First-principles data

Task: estimate the harmonic transition-state theory on RPBE//rev-vdW-DF2 result for Al(CH3)F2(ads) → Al(CH3)F(ads) + F(ads) on Al-terminated Al3Ti(110).
Answer: log10 of the forward rate constant in s⁻¹ at 200 °C 7.4, log10 of the forward rate constant in s⁻¹ at 300 °C 8.4, log10 of the forward rate constant in s⁻¹ at 400 °C 9.1, lg(k_rev/s⁻¹) at 300 °C, site-normalised, unit coverages 11.8 and log10 of the reaction probability per gas-surface collision at 300 °C 0.0

Q: What does HSE06 give for hydrogen interstitial defect in a-In-Ga-O, In/Ga = 1/1 (mean over 7 sites with 2 In around the site, Fermi level at the conduction band minimum, against ½H2) (remark: a learned potential made the glass; not checked against measurements)?
A: The formation energy E_form at net charge -1, using only hydride-type structures at net charge -1 is 1.03 eV.

Q: What does PBEsol ΔSCF on r2SCAN geometries give for the (H_{i} + Si_{Ga}) complex in wurtzite GaN (charge 0, atom: N with 1 Si at 1.82 Å and 3 Ga at 1.95 to 2.02 Å, 1.8 Å from the defect) (remark: such values missed their lab check)?
A: The ΔEB(N 1s) relative to the perfect crystal is 0.06 eV.

Q: What does r2SCAN+rVV10 give for a surface N atom (bonded to 2 H and Si, and to Hf of the adsorbate; donating an H bond to N; level with the adsorbate-free surface's top heavy atom) beside intact adsorbed HfCl4 on (0001)-oriented β-Si3N4 with surface concentrations of 6.0 × 10¹⁴ NH2/cm² and 6.0 × 10¹⁴ NH/cm² (coverage = 0.67/nm2)?
A: The d_N-H is 1.03 angstrom, the d_N-Si is 1.80 angstrom, the distance from surface N to the bonded Hf atom of the adsorbate is 2.34 angstrom and the H···A contact length of the donated hydrogen bond (A = N) is 1.95 angstrom.

Q: What does r2SCAN+rVV10 give for wurtzite GaN with Mg on 16.7% of the cation sites and Hf on 16.7% of the cation sites ((0001) film at +2% biaxial strain, one quasi-random Ga32Mg8Hf8N48 cell) (remark: the same calculation in HSE06 missed its lab check)?
A: The calculated E_gap (counting any defect levels) is 2.0 eV.

Q: What does RPBE//rev-vdW-DF2 give for the Mo(CH2CHCH2)2 + O → Mo(CH2CHCH2) + CH2CH(CH2)O reaction with all species adsorbed on Mo(110) (remark: only an estimate, as no saddle converged)?
A: The barrier height from the separately adsorbed reactants is 2.60 eV.

Task: estimate the LDA result for ZrO2:Al (Pca2₁, 6.25% cation-site substitution, 1.56% of O sites vacant for charge balance) ((111)-oriented film at 0% biaxial strain, single Zr30Al2O63 special quasirandom structure, lowest unconstrained polarization-switching path found for 32 formula units) (remark: not checked against measurements).
Answer: ΔEsw (switching barrier) 25.5 meV per formula unit

Task: estimate the r2SCAN+rVV10 result for ZrO2:In (Pca2₁, 6.25% cation-site substitution, 1.56% of O sites vacant for charge balance) ((111) film, in-plane biaxial strain +2%, a single quasi-random Zr30In2O63 configuration).
Answer: mean Z* of In 3.63 e, mean Z* of Zr 5.34 e and mean Z* of O -2.66 e